r²SCAN gives monoclinic Al3 Pd6 Zn1 in P2$_{1}$/m a NN Pd–Al separation of 2.49 Å and a NN Pd–Zn separation of 2.52 Å.
r²SCAN gives tetragonal Au1 Co2 V2 in P4/mbm an imaginary part of the dielectric constant due to interband transitions at 3 eV of 29 and an imaginary part of the dielectric constant due to interband transitions at 5 eV of 6.7.
r²SCAN gives Ti3Fe2Cu in P4/mmm an optical reflectivity R at 450 nm of 47 %, an optical reflectivity R at 550 nm of 48 %, an optical reflectivity R at 633 nm of 52 % and an optical reflectivity R at 650 nm of 53 %.
r²SCAN predicts that hexagonal Si6 Ta3 V7 in P-62m has a number of 5d electrons per tantalum atom in filled states of 4.2, a DOS-weighted average of E − E$_{F}$ over occupied Ta 5d states of -2.67 eV, a number of 3d electrons per vanadium atom in filled states of 4.0, a DOS-weighted average of E − E$_{F}$ over occupied V 3d states of -1.98 eV, a number of 3p electrons per silicon atom in filled states of 3.0 and a DOS-weighted average of E − E$_{F}$ over occupied Si 3p states of -3.90 eV.